Simulation summary

1. mercuric selenide [Pnma]: DFT-HSE06 calculated VBM–CBM gap 1.65 eV; vs observed: HgSe (F-43m): band gap 0.0 eV (zero-gap material)